## rhombohedral BiTlNa$_{2}$I$_{6}$ (R3), neutral V$_{I}$ (site 1 of 2), 30-atom simulation cell, with respect to the elemental phases
DFT-r2SCAN results
formation energy E$_{f}$: 2.24 eV

## LaAuAs (P3m1), neutral C interstitial, 27-atom cell, from the pure elements
DFT-PBEsol results
formation energy E$_{f}$: 2.36 eV

## Fe2Co5Ni5 (C2/m), neutral H interstitial, 36-atom cell, from the pure elements
vdW-DF-cx results
remark: doubtful: it includes the strain energy of another functional's geometry
formation energy E$_{f}$: -0.11 eV

## trigonal ZnCdBeTe$_{3}$ (P3m1), neutral Te$_{Cd}$, 24-atom simulation cell, with respect to the elemental phases
DFT-PBEsol results
formation energy E$_{f}$: 2.22 eV

## AlHf$_{2}$N MAX phase (P6$_{3}$/mmc), neutral H$_{i}$, 32-atom simulation cell, with respect to the elemental phases
AM05 results
remark: doubtful: it includes the strain energy of another functional's geometry
formation energy E$_{f}$: -0.15 eV

## tetragonal barium tetrafluorobromate (I$\bar{4}$), neutral V$_{Br}$, 44-atom simulation cell, with respect to the elemental phases
DFT-HSE06 results
remark: doubtful: it includes the strain energy of another functional's geometry
formation energy E$_{f}$: 5.51 eV

## CsPd2F5 (C2/c), neutral F vacancy (site 2 of 2), 32-atom cell, from the pure elements
DFT-r2SCAN results
formation energy E$_{f}$: 2.38 eV

## tetragonal RbCs$_{3}$Br$_{4}$ (I4/mmm), neutral Br$_{i}$, 32-atom simulation cell, with respect to the elemental phases
DFT-r2SCAN results
formation energy E$_{f}$: 0.75 eV

## monoclinic Al$_{7}$Ga$_{5}$ (C2/m), neutral V$_{Al}$ (next to 6 Al and 6 Ga), aluminum-rich, 36 atoms/cell
DFT-r2SCAN results
formation energy E$_{f}$: 0.19 eV

## tetragonal NiIrY$_{2}$B$_{2}$N$_{2}$ (P$\bar{4}$m2), neutral B$_{Ni}$, 32-atom simulation cell, with respect to the elemental phases
DFT (LDA) results
remark: doubtful: it includes the strain energy of another functional's geometry
formation energy E$_{f}$: 2.23 eV

## trigonal NbTa$_{2}$Si$_{3}$C$_{6}$ (P3m1), neutral Nb$_{Si}$ (site 1 of 3), 36-atom simulation cell, with respect to the elemental phases
OFR2 results
remark: doubtful: it includes the strain energy of another functional's geometry
formation energy E$_{f}$: 0.81 eV

## cubic In$_{2}$Y$_{6}$CO (Fm$\bar{3}$m), neutral In$_{Y}$, 30-atom simulation cell, with respect to the elemental phases
DFT-PBEsol results
formation energy E$_{f}$: 1.80 eV

## cubic Co$_{4}$FeHf (F$\bar{4}$3m), neutral Co$_{Hf}$, 24-atom simulation cell, with respect to the elemental phases
r2SCAN+rVV10 results
formation energy E$_{f}$: 1.72 eV

## cubic AlPdIrZr (F$\bar{4}$3m), neutral Zr$_{Pd}$, 32-atom simulation cell, with respect to the elemental phases
r2SCAN-L results
formation energy E$_{f}$: 1.17 eV

## SnGe9 (I-4m2), neutral Ge vacancy (site 5 of 5), 30-atom cell, Ge-rich
DFT-PBEsol results
formation energy E$_{f}$: 1.59 eV

## orthorhombic Ti$_{2}$Si$_{3}$C$_{5}$ (Imm2), neutral V$_{C}$ (next to 4 Si), 50-atom simulation cell, with respect to the elemental phases
PET-MAD-S 1.6 (machine-learned potential) results
formation energy E$_{f}$: 2.57 eV